Computed values

When monoclinic AlScCs2Te4 in C2 is calculated with r²SCAN, the volumetric mass density is 4.016 g/cm³, the nearest-neighbor distance averaged over all atoms is 2.996 Å, the a-axis length is 8.455 Å, the lattice constant b is 13.62 Å, the cell length c is 6.628 Å and the ∠(a, c) of the conventional cell is 113.2 deg. When monoclinic niobium pentoxide (Nb2O5) in P21/m is calculated with r2SCAN+D3(BJ), the volumetric mass density is 5.057 g/cm³, the nearest-neighbor distance averaged over all atoms is 1.838 Å, the a-axis length is 6.659 Å, the lattice constant b is 3.794 Å, the cell length c is 6.910 Å and the ∠(a, c) of the conventional cell is 90.12 deg. In experiments on Nb2O5 (phase not stated), the density is 4.47 g/cm³ (given as specific gravity). When monoclinic Sn4Ag4Ca3Ba in C2 is calculated with r²SCAN, the volumetric mass density is 6.162 g/cm³, the nearest-neighbor distance averaged over all atoms is 2.963 Å, the a-axis length is 9.068 Å, the lattice constant b is 8.416 Å, the cell length c is 9.060 Å and the ∠(a, c) of the conventional cell is 114.9 deg. When zinc blende cadmium sulfide in F-43m (-1% [110] uniaxial strain) is calculated with r²SCAN, the volumetric mass density is 4.725 g/cm³, the nearest-neighbor distance averaged over all atoms is 2.545 Å, the shortest bond length from Cd to its first coordination sphere is 2.545 Å, the maximum distance from Cd to its first-shell neighbors is 2.546 Å and the average lateral strain is 0.363 %. Measurements on unstrained CdS (cubic, F-43m) find a density of 4.82 g/cm³. When orthorhombic RbH2I in Pmmn is calculated with r2SCAN+D3(BJ), the volumetric mass density is 3.269 g/cm³, the nearest-neighbor distance averaged over all atoms is 1.915 Å, the a-axis length is 5.094 Å, the lattice constant b is 5.414 Å and the mean Rb-site bond distance (CN = 6) is 3.174 Å. When tetragonal CuPtSc in I4mm is calculated with r²SCAN, the volumetric mass density is 10.55 g/cm³, the nearest-neighbor distance averaged over all atoms is 2.729 Å, the a-axis length is 3.386 Å, the cell length c is 8.335 Å and the mean Cu-site bond distance (CN = 10) is 2.775 Å. We ran r²SCAN on ScPtNiIn in I-4m2 and found that its volumetric mass density is 10.46 g/cm³, its nearest-neighbor distance averaged over all atoms is 2.773 Å and its mean In–neighbor distance (12 nearest neighbors) is 2.916 Å. We ran r²SCAN on monoclinic Cr5Ti in C2/m and found that its volumetric mass density is 7.093 g/cm³, its nearest-neighbor distance averaged over all atoms is 2.465 Å, its a-axis length is 8.675 Å, its lattice constant b is 4.064 Å, its cell length c is 4.987 Å and its ∠(a, c) of the conventional cell is 124.9 deg. When orthorhombic CdZnSr4 in Cmmm is calculated with r²SCAN, the volumetric mass density is 3.742 g/cm³, the nearest-neighbor distance averaged over all atoms is 3.430 Å, the a-axis length is 5.690 Å, the lattice constant b is 14.48 Å, the cell length c is 5.691 Å and the mean Sr–neighbor distance (9 nearest neighbors) is 3.739 Å. When tetragonal gallium niobate (GaNbO4) in I-4m2 is calculated with HSE06, the volumetric mass density is 5.188 g/cm³, the nearest-neighbor distance averaged over all atoms is 1.959 Å, the a-axis length is 3.804 Å, the cell length c is 10.03 Å and the mean Ga-site bond distance (CN = 6) is 2.007 Å. We ran GGA-PBEsol on tetragonal AlInSb2 in P4/mmm and found that its volumetric mass density is 6.598 g/cm³, its nearest-neighbor distance averaged over all atoms is 3.080 Å, its a-axis length is 3.571 Å, its cell length c is 7.603 Å and its mean Sb-site bond distance (CN = 13) is 3.296 Å. When tetragonal Au2Pt4MnMgN2 in I4/mmm is calculated with r²SCAN (remark: not the ground state), the volumetric mass density is 15.01 g/cm³, the nearest-neighbor distance averaged over all atoms is 2.205 Å, the a-axis length is 5.942 Å, the cell length c is 8.028 Å and the mean Pt-site bond distance (CN = 2) is 2.103 Å. When hexagonal scandium oxide (Sc2O3) in P63/mmc is calculated with HSE06, the volumetric mass density is 3.752 g/cm³, the nearest-neighbor distance averaged over all atoms is 2.059 Å, the a-axis length is 3.402 Å, the cell length c is 12.18 Å and the average first-shell bond length around the Sc site is 2.107 Å. Experimentally, Sc2O3 (Ia-3) has a density of 3.864 g/cm³ (powder, given as specific gravity). When trigonal Hf2O in P-3m1 is calculated with r²SCAN, the volumetric mass density is 13.62 g/cm³, the nearest-neighbor distance averaged over all atoms is 2.299 Å, the a-axis length is 3.197 Å, the cell length c is 5.137 Å and the mean Hf-site bond distance (CN = 3) is 2.299 Å. When cubic LaC in I-43m is calculated with r²SCAN, the volumetric mass density is 4.251 g/cm³, the nearest-neighbor distance averaged over all atoms is 2.351 Å, the a-axis length is 7.784 Å and the mean C-site bond distance (CN = 4) is 2.492 Å. When cubic AlTi3C in Pm-3m (+2.4% (001) biaxial strain) is calculated with r²SCAN, the volumetric mass density is 4.038 g/cm³, the nearest-neighbor distance averaged over all atoms is 2.272 Å, the shortest bond length from C to its first coordination sphere is 2.062 Å, the maximum distance from C to its first-shell neighbors is 2.134 Å and the strain perpendicular to the (001) plane is -1.030 %.